At the DFT-PBEsol level, an interstitial hydrogen atom in GaN (defect charge of -1) shows a H–Ga interatomic distance (3 closest Ga neighbours) of 1.84 Å, a H–Ga bond-stretching force constant (3 nearest Ga neighbours) of 1.2 eV/Å², a H–N interatomic distance (3 closest N neighbours) of 2.30 Å, a H–N bond-stretching force constant (3 nearest N neighbours) of 2.6 eV/Å², a distance from H to each of its 4th through 6th closest N neighbors of 2.37 Å and a bond-stretching force constant k between H and its 4th through 6th closest N atoms of 2.9 eV/Å².
According to DFT-PBEsol, a substitutional hydrogen impurity at the phosphorus site in GaP (neutral charge state, relaxed off-site H, interstitial-vacancy-like configuration) has a distance r(H–Ga) to the 2 nearest Ga atoms adjacent to H or to its site before relaxation of 1.85 Å, a longitudinal force constant between H and each of the 2 nearest Ga atoms neighboring it or its starting site of 0.6 eV/Å², a H–Ga distance (3rd to 4th nearest Ga among the neighbors of H and of its initial site) of 3.00 Å and a H–Ga stretching force constant for the 3rd to 4th nearest Ga among the neighbors of H and of its initial site of 0.2 eV/Å².
At the DFT-r2SCAN level, interstitial H in β-Ga2O3 (C2/m) (charge +1) shows a distance between H and its 3rd closest Ga neighbor of 2.47 Å, a H–Ga bond-stretching force constant k (3rd closest Ga atom) of 2.1 eV/Å², a distance from H to each of its 4th through 5th closest Ga neighbors of 2.52 Å and a bond-stretching force constant k between H and its 4th through 5th closest Ga atoms of 2.3 eV/Å².